Computed values

We ran PBEsol on the Fe_Ni⁰ defect in L12 FeNi3 in Pm-3m (calculated in a cell of 32 atoms) and found that its D(E) averaged from about 0.4 eV below to about 0.4 eV above EF is 0.861 states/eV per atom, its spin polarization around the Fermi energy is -55.35 %, its total spin moment per cell is 39.21 μ_B and its maximum site-projected spin moment is 2.821 μ_B. When rhombohedral Ta2Nb2C3 in R3m is calculated with WC, the D(E) averaged from about 0.4 eV below to about 0.4 eV above EF is 0.382 states/eV per atom. When the Bi_Te defect (next to 3 Nb) in trigonal NbWS2Te2 in P3m1 (12.5% Bi doping) is calculated with LDA, the D(E) averaged from about 0.4 eV below to about 0.4 eV above EF is 0.405 states/eV per atom. When rhombohedral InPbTe2 in R-3m is calculated with PBE, the D(E) averaged from about 0.4 eV below to about 0.4 eV above EF is 0.443 states/eV per atom. When the Hf_Zr defect in C15 ZrV2 in Fd-3m (1 of 8 replaced) is calculated with rev-vdW-DF2, the D(E) averaged from about 0.4 eV below to about 0.4 eV above EF is 1.619 states/eV per atom. When the V_In⁰ defect in rhombohedral InBP2 in R3m (calculated in a cell of 28 atoms) is calculated with r²SCAN+rVV10, the D(E) averaged from about 0.4 eV below to about 0.4 eV above EF is 0.158 states/eV per atom. We ran PBEsol on the V_O⁰ defect (site 4 of 4) in orthorhombic Ba2LaCu2TlO7 in Pmm2 (calculated in a cell of 26 atoms) and found that its D(E) averaged from about 0.4 eV below to about 0.4 eV above EF is 0.209 states/eV per atom. When the Cl_C defect in rhombohedral TiNbCN in R3m (25% Cl doping) is calculated with rev-vdW-DF2, the D(E) averaged from about 0.4 eV below to about 0.4 eV above EF is 0.429 states/eV per atom. We ran LDA on tetragonal RhNi5Al6 in P4/mmm and found that its D(E) averaged from about 0.4 eV below to about 0.4 eV above EF is 0.403 states/eV per atom. When In substituting for Mo (site 3 of 3) in TiMo3N2 in Imm2 (16.7% In) is calculated with WC, the D(E) averaged from about 0.4 eV below to about 0.4 eV above EF is 0.579 states/eV per atom. We ran LDA on monoclinic Fe2CoNiB4 in Pm and found that its D(E) averaged from about 0.4 eV below to about 0.4 eV above EF is 0.547 states/eV per atom, its spin polarization around the Fermi energy is -29.05 % and its maximum site-projected spin moment is 0.519 μ_B. When hexagonal WVO4 in P-6m2 is calculated with PBE (remark: doubtful: the run may have ended in a false, metastable or unconverged electronic or spin state), the D(E) averaged from about 0.4 eV below to about 0.4 eV above EF is 0.348 states/eV per atom and the maximum site-projected spin moment is 0.000 μ_B. When the Ge_As defect (site 1 of 2) in trigonal In3NAs2 in P3m1 (12.5% Ge doping) is calculated with PBE, the D(E) averaged from about 0.4 eV below to about 0.4 eV above EF is 0.168 states/eV per atom. We ran r2SCAN on the Zr_Ti defect (next to 4 Mo, 6 Si and 2 Ti) in orthorhombic Ti2WMoSi4 in Pmm2 (1 of 8 replaced) and found that its D(E) averaged from about 0.4 eV below to about 0.4 eV above EF is 0.404 states/eV per atom. We ran LDA on the Sc_Y defect in C14 YOs2 in P63/mmc (25% Sc doping) and found that its D(E) averaged from about 0.4 eV below to about 0.4 eV above EF is 0.931 states/eV per atom. We ran r2SCAN on the Bi_Se defect (next to 3 Ta) in hexagonal TaWSe4 in P-6m2 (25% Bi doping) and found that its D(E) averaged from about 0.4 eV below to about 0.4 eV above EF is 0.209 states/eV per atom. When trigonal GeSi4C in P3m1 (-2% biaxial strain in the (0001) plane, indexed on the ordered cell) is calculated with PBEsol, the D(E) averaged from about 0.4 eV below to about 0.4 eV above EF is 0.162 states/eV per atom. When tetragonal TaNbC2 in P4/mmm is calculated with r2SCAN, the D(E) averaged from about 0.4 eV below to about 0.4 eV above EF is 0.327 states/eV per atom. When a neutral In vacancy in Y2Tl5In in I4/mmm (32-atom cell) is calculated with PBE, the D(E) averaged from about 0.4 eV below to about 0.4 eV above EF is 0.544 states/eV per atom. We ran PBEsol on a neutral Li interstitial in In2GaSb3 in P3m1 (24-atom cell) and found that its D(E) averaged from about 0.4 eV below to about 0.4 eV above EF is 0.139 states/eV per atom. We ran PBEsol on orthorhombic Ag12AlSiSb2 in Fmm2 and found that its D(E) averaged from about 0.4 eV below to about 0.4 eV above EF is 0.259 states/eV per atom and its mixing energy relative to Ag6SiSb and Ag6AlSb in the Pmm2 structure is 0.257 meV/atom. When a neutral Ta-on-Be antisite in Be2TaVB2 in P-6m2 (24-atom cell) is calculated with PBEsol, the D(E) averaged from about 0.4 eV below to about 0.4 eV above EF is 0.379 states/eV per atom. When the Ag_Mg defect (next to 10 Mg and 2 Sn) in orthorhombic Mg6SnAs in Amm2 (16.7% Ag doping) is calculated with PBEsol, the D(E) averaged from about 0.4 eV below to about 0.4 eV above EF is 0.331 states/eV per atom. We ran PBEsol on the I_Te defect (6-fold site) in a sheet of InAlSTe2 (7.14% I doping) and found that its D(E) averaged from about 0.4 eV below to about 0.4 eV above EF is 0.265 states/eV per atom. When 2H-gold is calculated with vdW-DF-cx (remark: doubtful), the D(E) averaged from about 0.4 eV below to about 0.4 eV above EF is 0.273 states/eV per atom. We ran PBE on a neutral C interstitial in Nb2AlC MAX phase in P63/mmc (32-atom cell) and found that its D(E) averaged from about 0.4 eV below to about 0.4 eV above EF is 0.382 states/eV per atom. When cubic Be4TiV in F-43m is calculated with PBE, the D(E) averaged from about 0.4 eV below to about 0.4 eV above EF is 0.541 states/eV per atom, the spin polarization around the Fermi energy is -40.33 % and the maximum site-projected spin moment is 1.383 μ_B. When a neutral Pt vacancy in PtNiS2 in R3m (28-atom cell) is calculated with rev-vdW-DF2, the D(E) averaged from about 0.4 eV below to about 0.4 eV above EF is 0.603 states/eV per atom. We ran PBEsol on cubic nickel antimony sulfide (NiSbS) in P213 and found that its D(E) averaged from about 0.4 eV below to about 0.4 eV above EF is 0.434 states/eV per atom. We ran r2SCAN on tetragonal Ti2V2Mn2FeCo in P4mm and found that its D(E) averaged from about 0.4 eV below to about 0.4 eV above EF is 0.518 states/eV per atom, its spin polarization around the Fermi energy is 37.53 % and its maximum site-projected spin moment is 1.169 μ_B. When rock-salt InN in Fm-3m is calculated with r2SCAN (remark: doubtful: the average over energy may be far from the value at the Fermi level itself, and can even change the other way), the D(E) averaged from about 0.4 eV below to about 0.4 eV above EF is 0.076 states/eV per atom. We ran r²SCAN+D3(BJ) on the V_N⁰ defect (next to 6 Ti) in monoclinic ZrTi4N5 in C2/m (calculated in a cell of 30 atoms) and found that its D(E) averaged from about 0.4 eV below to about 0.4 eV above EF is 0.422 states/eV per atom.